DFT-r2SCAN run on Lu2MnSe4 (space group No. 227) finished: gain of a spin spiral over the lowest collinear order = 0.1 meV per magnetic atom
r²SCAN+U run on Mg2MnWO6 (space group No. 146) finished: gain of a spin spiral over the lowest collinear order = 0.0 meV per magnetic atom, twist of the spin spiral = 0 ° per nm, angle from collinear of the spiral's nearest spins that turn = 0.00 °, share of a twist's cost that competing couplings take away = 0.00 %
r²SCAN+U run on Mg2VO3 (space group No. 164) finished: gain of a spin spiral over the lowest collinear order = 9.7 meV per magnetic atom, twist of the spin spiral = 805 ° per nm, period of the spin spiral = 4 Å, angle from collinear of the spiral's nearest spins that turn = 60 °
DFT-r2SCAN run on defect chalcopyrite cobalt thiogallate finished: gain of a spin spiral over the lowest collinear order = 0.0 meV per magnetic atom, twist of the spin spiral = 0 ° per nm, angle from collinear of the spiral's nearest spins that turn = 0.00 °, share of a twist's cost that competing couplings take away = 60 %